Simulation summary

## atomic Br adsorbed on bare NiSi(010), in the setting Pnma, whose b is the shortest axis, surface coverage 0.89 /nm²
r²SCAN+rVV10 results
remark: the thin slab distorts; the surface is metastable, as it has a lower form
net Bader charge of the adsorbate: -0.69 e
work function shift upon adsorption: 0.14 eV
adsorbate magnetic moment, Hirshfeld spin analysis, magnitude: 0.00 Bohr magnetons

## the aqueous cleavage of the Si-N bond of Si(SiH3)(NH2)2-NHSiH3 (a cluster model of silicon-rich nitride) by acid hydrolysis with H3O⁺, 3 further explicit waters, etchant at 1 mol/L, associative path
ωB97M-V/SMD//B3LYP-D4 results
remark: this method missed its lab check
electronic energy of the reactant complex relative to the isolated reactants: -83.1 kJ mol⁻¹
electronic energy of the first transition state (Si-O bond formation) relative to the separated reactants: -80.3 kJ mol⁻¹
electronic energy of the first intermediate (adduct) relative to the separated reactants: -96.2 kJ mol⁻¹
electronic energy ΔE of the second TS (transfer of H) measured from the separated reactants: -82.6 kJ mol⁻¹
relative electronic energy of the second intermediate (adduct, separated reactants set to zero): -84.5 kJ mol⁻¹
electronic energy change from the separated reactants to transition state 3 (hydrogen transfer): -79.5 kJ mol⁻¹

## the reaction Ru(CH2CHCH2)2* + O* → Ru(CH2CHCH2)(CH2CCH2)* + OH* on Ru(0001)
RPBE//rev-vdW-DF2 results
remark: this method puts whole depositions too far uphill
reaction energy E_rxn, non-interacting separate adsorbates: 0.35 eV

## gaseous Ru(PMe3), name: (trimethylphosphine)ruthenium
binary-encounter-Bethe (BEB) theory on Hartree-Fock orbitals with an ωB97M-V threshold results
remark: not checked against measurements; Hartree-Fock's electronic state may differ from DFT's
electron-impact ionisation rate coefficient for Maxwellian electrons at kT = 2 eV: 2.5e-15 m³/s
electron-impact ionisation rate coefficient for Maxwellian electrons at kT = 3 eV: 1e-14 m³/s
electron-impact ionisation rate coefficient for Maxwellian electrons at kT = 5 eV: 4e-14 m³/s
electron-impact ionisation rate coefficient for Maxwellian electrons at kT = 10 eV: 1.5e-13 m³/s

## isolated neutral Mn–Bi diatomic system, zero of energy at infinitely separated atoms, lowest electronic state obtained
scalar-relativistic ωB97M-V results
remark: not checked against measurements
interatomic potential energy U(r) at r = 0.35 Å: 7509.8 eV
interatomic potential energy U(r) at r = 0.4 Å: 5135.5 eV
interatomic potential energy U(r) at r = 0.45 Å: 3639.8 eV
interatomic potential energy U(r) at r = 0.5 Å: 2644.1 eV
interatomic potential energy U(r) at r = 0.6 Å: 1435.2 eV
interatomic potential energy U(r) at r = 0.7 Å: 811.8 eV

## gas-phase reaction Ag(hfac)(OH2) → Ag(hfac) + H2O, hfac: hexafluoroacetylacetonato
PBE0-D3(BJ) results
remark: not checked against measurements
DH_298 (bond dissociation enthalpy): 58.5 kJ mol⁻¹
ΔrS(298 K, 1 bar): 123 J/(mol K)

## interstitial N2 in a-InGaZnO with In:Ga:Zn = 2:2:1, void-adjacent site where it sits as molecular N2 in charge state 0, neither N bonded to a metal, EF at the CBM, relative to N2 gas
DD-PBE0 results
remark: a learned potential made the glass; not checked against measurements; without dispersion; one site in one model
charged-state formation energy (q = 0): 1.45 eV

## isolated neutral F–Br diatomic system, zero of energy at infinitely separated atoms, lowest electronic state obtained
scalar-relativistic LDA results
remark: not checked against measurements
interatomic potential energy U(r) at r = 1 Å: 38.71 eV
interatomic potential energy U(r) at r = 1.1 Å: 20.04 eV
interatomic potential energy U(r) at r = 1.2 Å: 9.188 eV
interatomic potential energy U(r) at r = 1.3 Å: 2.903 eV
interatomic potential energy U(r) at r = 1.4 Å: -0.683 eV
interatomic potential energy U(r) at r = 1.5 Å: -2.652 eV

## amorphous oxide with a metal composition of In:Ga:Zn = 3:1:2, O atom (neighbours Ga at 1.87 Å (which has 4 O), In at 2.17 Å (5 O), In at 2.21 Å (6 O); 2.96 Å from the defect) at an O vacancy (charge 0; the missing O was bonded to 1 In, 1 Ga and 2 Zn; nearest metals Ga at 1.7 Å, Zn at 1.8 Å, Zn at 1.9 Å, In at 2.6 Å and Ga at 3.3 Å), 1 eV line broadening, absolute energy scale set by the measured peak of ZnO
r²SCAN with half a core hole results
remark: such values missed their lab check; a learned potential made the glass
O K-edge onset energy (σ = 0.25 Mb): 531.31 eV
intensity-weighted mean energy of the O K-edge absorption (528–548 eV): 538.45 eV
energy of the 1st of 3 peaks in the oxygen K-edge X-ray absorption spectrum: 534.4 eV
hν at the 2nd of 3 O K-edge absorption maxima: 537.8 eV
energy of the 3rd of 3 peaks in the O K-edge XAS spectrum: 547.1 eV

## clean RuAl(110) surface, Cl atom (bonded to W, and to Ru of the surface; one of 4 alike) of intact adsorbed WCl5, at a coverage of 1.00/nm²
r²SCAN ΔSCF on r²SCAN+rVV10 geometries results
remark: its lab check passed, but had no case like this; at best metastable, as a reacted form is lower; may include a change of magnetic state
Cl 2p3/2 BE (vs. EF, one-point calibration to experiment): 198.54 eV

## AlH(CH3)2(ads) on Al3Sc(111) with Al/Sc termination
r²SCAN+rVV10//rev-vdW-DF2 results
remark: the same calculation in rev-vdW-DF2 missed its lab check; some starts fell apart, so it may be short-lived
binding energy to the surface (negative if bound): -1.81 eV
reaction energy of formation from solid aluminum, gaseous CH4 and gaseous H2: 0.15 eV

## slab model of the orthorhombic Pca21 HfO2 (101) surface (free-standing, 4 cation layers), polar axis ∥ c, H2O adsorbed on both sides (3 per side per 36 Å² cell), the positive side losing 1 H⁺ per cell to the negative side
r²SCAN+rVV10 results
remark: not checked against measurements
average bond length of 3-fold coordinated O at the negative polar surface: 2.11 Å
Bader charge averaged over O atoms bound to 3 cations on the face with negative polarization charge: -1.31 e
average M–OH bond length for OH attached to 1 metal center at the P− surface: 2.20 Å
average Bader charge qB of OH attached to 1 cation on the negatively polarised face: -0.70 e
average bond length of OH coordinated to 2 cations on the negatively polarized surface: 2.19 Å
average Bader charge qB of OH bridging 2 cations on the negatively polarised face: -0.70 e

## hydrogen-terminated (100) surface of Si0.5Ge0.5 in the 2×1 reconstruction, each dimer atom singly capped, following adsorption of 6.5 oxygen atoms per square nanometer, 1.23 nm² supercell
HSE06//r²SCAN+rVV10 results
remark: a rebuilt layer, which a real surface needn't reach; one random arrangement of the alloy; r2SCAN+rVV10 missed its lab check on level shifts
highest occupied state of the slab's upper half relative to the vacuum level: -5.53 eV
CBM of the slab's upper half vs. vacuum: -3.40 eV

## Si(110), with one H on each top Si atom versus amorphous SiO2 with 4.1 OH per nm², initial uptake of PH3 with no inhibitor, at 10 Pa precursor
transition-state theory on rev-vdW-DF2//r²SCAN+rVV10 (no better than guessing on published processes) results
remark: this method missed its lab check on sticking probabilities; first steps on ideal surfaces, not a film's selectivity; one patch of a glass that a learned potential made; the limits are for a further step that takes 1 s or no time; the slab has a lower form; this approach missed its lab check on selectivity
lower limit of log10 of the uptake rate on H-terminated Si(110) over that on SiO2 (400 °C): 0.3
lower limit of log10 of the uptake rate on H-terminated Si(110) over that on SiO2 (500 °C): 0.3
lower limit of log10 of the uptake rate on H-terminated Si(110) over that on SiO2 (600 °C): 0.4
upper limit of log10 of the uptake rate on H-terminated Si(110) over that on SiO2 (400 °C): 5.9
upper limit of log10 of the uptake rate on H-terminated Si(110) over that on SiO2 (500 °C): 5.3
upper limit of log10 of the uptake rate on H-terminated Si(110) over that on SiO2 (600 °C): 4.9

## neutral Si–O bond hydrolysis in Si(OSiH3)(OH)F–OSiH3 (SiO2 cluster model) in water, +3 explicit H2O, pure H2O, associative, not the lowest path found
PBE0-D3(BJ)/SMD//B3LYP-D4 results
remark: this method missed its lab check
overall free-energy barrier ΔG‡ (25 °C, largest climb from the reactants or any earlier minimum): 61.1 kJ mol⁻¹

## the reaction Al(Me-amd)I* → AlI* + Me-amd* on Al/Ni-terminated NiAl(110), Me-amd: N,N'-dimethylacetamidinate
optB88-vdW//rev-vdW-DF2 results
remark: this method puts whole depositions too far uphill
reaction energy E_rxn, non-interacting separate adsorbates: 0.57 eV

## amorphous oxide with a metal composition of In:Ga:Zn = 3:1:1, O atom (bonded to 4 In; 3.32 Å from the defect) at interstitial H (charge -1; as a hydroxyl; nearest metals In at 2.7 Å, In at 2.7 Å, In at 3.0 Å, In at 3.3 Å and In at 3.5 Å)
HSE06 on r²SCAN geometries results
remark: such values missed their lab check; a learned potential made the glass; it may ionize in a larger cell; metals trap two of the electrons, and in HSE06 such forms are almost never as stable as charge +1
¹⁷O NMR quadrupolar coupling parameter C_Q: 3.25 MHz

## gaseous [V(vinyl)4]2
r²SCAN-D4//PBE0-D3(BJ) results
remark: a ground state's spin is unsure; a species has a lower, rearranged form
energy of the broken-symmetry singlet relative to the triplet: 1.3 kJ mol⁻¹

## wurtzite AlN with B on 12.5% of the cation sites and Y on 12.5% of the cation sites, stress-free, one quasi-random Al36B6Y6N48 cell, single domain
r²SCAN+rVV10 results
clamped-ion piezoelectric coefficient e33: -0.52 C/m2
internal-strain part of the piezoelectric stress constant e33: 2.16 C/m2
C33 (clamped-ion): 440 GPa

## polar orthorhombic (Pca21) Hf0.5Zr0.5O2 with La on 12.5% of the cation sites and F on 6.25% of the anion sites, stress-free, one quasi-random Hf14Zr14La4O60F4 cell, uniform polarization reversal with oxygen crossing the cation planes, through Pbcm
HSE06 on r²SCAN+rVV10 geometries results
calculated energy band gap (at the transition state): 5.28 eV

## a-InGaZnO4, Ga atom (bonded to 4 O; 3.99 Å from the defect) at interstitial H (charge -1; as a hydroxyl; nearest metals Zn at 2.4 Å, Ga at 2.5 Å, Ga at 2.5 Å, In at 2.7 Å and Zn at 3.2 Å)
LAK on r²SCAN geometries results
remark: such values missed their lab check; a learned potential made the glass; metals trap two of the electrons, and in HSE06 such forms are almost never as stable as charge +1; includes a lasting rearrangement of the glass
NQCC C_Q for Ga-71: 13.2 MHz

## adsorbed NO on the Al/Ir-terminated (110) surface of IrAl, supercell area of 1.02 nm²
optB88-vdW//rev-vdW-DF2 results
remark: not checked against measurements; at best metastable in rev-vdW-DF2
adsorption energy per adsorbate averaged over the adlayer, 13.7 per square nanometre, negative if bound: -1.18 eV

## interstitial H near the a-SiO2/a-InGaZnO4 interface, d = 6.0 Å from interface 2 into a-SiO2, bonding: 1 O (q = +1), 1 Si (q = -1)
r²SCAN results
remark: one site in one model; its depth differs with its charge; the same calculation in HSE06 missed its lab check
effective correlation energy U for defect charge q = 0: -2.96 eV

## GaN(0001) with an overlayer of Al2O3, N atom (bonded to 4 Ga at 1.94 to 1.96 Å; 6.2 Å into the GaN from the interface at the N face (000-1) of GaN) in a stack
PBEsol ΔSCF on HSE06 geometries results
remark: atoms' shifts narrowly missed their lab check; one small model of the interface; the glass has partly ordered
N 1s core-level shift with respect to the mean binding energy in the GaN interior: 0.00 eV
initial-state (IS) term of the N 1s core-level shift (CLS) with the mean line inside the GaN set to zero: 0.00 eV
final-state (relaxation) component of the N 1s chemical shift referenced to the mean peak position inside the GaN: 0.00 eV

## breaking of the B-F bond on acid hydrolysis of the [B(OH)F2-F]⁻ anion by H3O⁺ in water, explicit solvation by 3 extra waters, 1 molar etchant, dissociative channel
PBE0-D3(BJ)/SMD//B3LYP-D4 results
remark: this method missed its lab check
ΔGRC relative to isolated reactants (T = 25 °C): 7.4 kJ mol⁻¹
Gibbs energy of the first transition state relative to the separated reactants (B-F breaks and H transfer, 25 °C): 70.2 kJ/mol
free energy of the bond-cleaved intermediate (no replacement group bound) with respect to the isolated reactants at 25 °C: 67.8 kJ mol⁻¹
relative Gibbs energy of the post-reaction complex (25 °C, separated reactants as zero): 27.4 kJ mol⁻¹

## HBr adsorbed on bare bixbyite Y2O3(111), coverage 0.52 per nm², reacted: split into Br (on Y) and H (on O), 1 Br-H bond opened
r²SCAN+rVV10 results
remark: not checked against measurements; other products may be lower
adsorption energy of the reacted state relative to the gas-phase molecule (negative if exothermic): -3.66 eV

## gas-phase electron-impact dissociative ionization NiCl2(PH3) + e⁻ → PH3⁺ + NiCl2 + 2e⁻
B2GP-PLYP-D3(BJ)//ωB97X-D3(BJ) results
remark: not checked against measurements
minimum energy thermochemically required for the reaction at 0 K: 10.54 eV

## gas-phase reaction Ga(OtBu)3 → Ga(OH)(OtBu)2 + Me2C=CH2
ωB97M-V//PBE0-D3(BJ) results
remark: not checked against measurements
ΔH‡ (298 K), one step: 244.6 kJ mol⁻¹
Δ‡G (one step, 298 K, 1 bar): 237 kJ mol⁻¹
Δ‡G (one step, 500 K, 1 bar): 232 kJ mol⁻¹
Δ‡G (one step, 700 K, 1 bar): 227 kJ mol⁻¹

## gas-phase reaction [InFCl2]2 → 2 InFCl2
CCSD(T)//PBE0-D3(BJ) results
ΔH_diss at 298 K: 199.7 kJ mol⁻¹

## isolated neutral In–Sn diatomic system, lowest state found, V(r)/(Z_1Z_2e²/4πε_0r)
scalar-relativistic r²SCAN results
remark: not checked against measurements
Coulomb screening function at an internuclear distance of 0.35 Å: 0.0910
Coulomb screening function at an internuclear distance of 0.4 Å: 0.0722
Coulomb screening function at an internuclear distance of 0.45 Å: 0.0590
Coulomb screening function at an internuclear distance of 0.5 Å: 0.0489
Coulomb screening function at an internuclear distance of 0.6 Å: 0.0334
Coulomb screening function at an internuclear distance of 0.7 Å: 0.0225

## a single Mo adatom on Mo(110) with Au in a quarter of its top layer
transition-state theory on r²SCAN+rVV10 results
remark: not checked against measurements; the adatom is metastable, as it's lower once it enters or rearranges the surface; the added element's arrangement is assumed; the prefactor is assumed, and may be tenfold off
per-path rate constant for adatom exchange with a surface atom at 25 °C: 0.00018 s⁻¹
per-path rate constant for adatom exchange with a surface atom at 100 °C: 0.32 s⁻¹
per-path rate constant for adatom exchange with a surface atom at 250 °C: 1600 s⁻¹
per-path rate constant for adatom exchange with a surface atom at 400 °C: 180000 s⁻¹

## breaking of the Si–H bond in Si(OH)3-H by aqueous HF2⁻, explicit solvation by 3 further H2O, 1 mol dm⁻³ etchant, by an associative mechanism
LC-ωPBE-D3(BJ)/SMD//B3LYP-D4 results
remark: this method missed its lab check; the change with temperature is unreliable
base-10 logarithm of the per-bond Eyring rate in s⁻¹ at 80 °C and an etchant concentration of 1 mol L⁻¹: 1.9